Computed values

SiGe (No. 12) (+1.5% biaxial strain parallel to (100)) was studied in GFN1-xTB (tight binding), where its computed direct band gap equals 0.458 eV.

Within revPBE, GeSc2Se2Te2 (I-4m2) (+1.5% biaxial strain in the (001) plane) is found to have a computed direct band gap of 0.347 eV.

Zn₂SSe (No. 156) was studied in DFT (PBEsol), where its computed direct band gap equals 1.411 eV.

GaAlAsSb (No. 156) was studied in GW (G0W0@PBE), where its computed direct band gap equals 0.828 eV.

Within DFT (r2SCAN), Pb₃SeTe₂ (No. 156) is found to have a computed direct band gap of 1.341 eV.

Within DFT (LDA), Mg₅CdO₆ (No. 8) (lattice fixed to that of Mg₅ZnO₆) is found to have a computed direct band gap of 2.480 eV.

In₂Ga₂Al₃Sb₇ (No. 119) was studied in PBE0, where its computed direct band gap equals 1.645 eV.

Li₈HfO₆ (No. 148) (+1.6% biaxial strain parallel to (0001)) was studied in mBJ, where its computed direct band gap equals 7.365 eV.

Within PBE0, Cs₂RbInF₆ (No. 225) is found to have a computed direct band gap of 8.723 eV.

Within DFT (LDA), HfZrGe₂O₈ (No. 82) (-4.5% biaxial strain parallel to (001)) is found to have a computed direct band gap of 4.522 eV.

WMoS₃Se (No. 8) (+3% biaxial strain parallel to (100), zero out-of-plane strain) was studied in DFT (LDA), where its computed direct band gap equals 1.046 eV.

PHF2 (P212121) (+2% biaxial strain in the (001) plane) was studied in PBE0@PBE, where its computed direct band gap equals 5.147 eV.

Cs₄BiTaBr₁₂ (No. 164) was studied in DFT (PBE), where its computed direct band gap equals 1.196 eV.

sinoite (disilicon dinitride oxide) (-1% biaxial strain parallel to (010)) was studied in DFT (PBE), where its computed direct band gap equals 5.243 eV.

Within DFT (PBEsol), boron monoarsenide (No. 216) (lattice fixed to that of BP) is found to have a computed direct band gap of 3.474 eV. In the lab, unstrained BAs (F-43m) shows a smallest direct gap of 4.12 eV (298 K, ellipsometry).

CdHgZn₂Te₄ (No. 8) (+2% [010] uniaxial strain) was studied in HSE06@PBE, where its computed direct band gap equals 1.002 eV.

HfZrO4 (Cmmm) (+0.8% uniaxial strain along [001]) was studied in HSE06@PBE, where its computed direct band gap equals 5.657 eV.

Within DFT (PBEsol), NaLiNb₂O₆ (No. 146) (pressure: 8 GPa) is found to have a computed direct band gap of 3.284 eV.

CaCdAsCl (No. 187) was studied in DFT (PBE) (remark: doubtful: the gap is so narrow that the bands may be crossed or inverted), where its computed direct band gap equals 0.086 eV.

InGa₂AlP₄ (No. 6) (+1.5% biaxial strain parallel to (010)) was studied in GLLB-SC, where its computed direct band gap equals 1.714 eV.

Within MS2, InAl2P3 (Pmm2) is found to have a computed direct band gap of 1.858 eV.

Within HSE03, cubic disilver oxide (No. 224) (+1.5% [110] uniaxial strain, lateral dimensions fixed) is found to have a computed direct band gap of 0.949 eV. Experiment gives unstrained Ag2O (Pn-3m) a band gap of 1.35 eV (approximate).

Within HSE06@PBE, Sb2O5 (P21/c) is found to have a computed direct band gap of 1.853 eV.

Within DFT (r2SCAN), MgSn₅O₆ (No. 8) is found to have a computed direct band gap of 1.506 eV.